Simulation summary

When Cr2PdTe6 in No. 162 (at 2 GPa) is calculated with PET-OMat-S (machine-learned potential), the volume per atom is 24.9 Å^3/atom.